First-principles data

Compound	Space group	Method	Result
V8GaC4	C2/m	r2SCAN	formation enthalpy -0.54 eV atom⁻¹
cubic ordered Mg0.75Hg0.25Se	P-43m	r2SCAN+rVV10, for its lowest face	surface formation energy per unit area 0.55 J m-2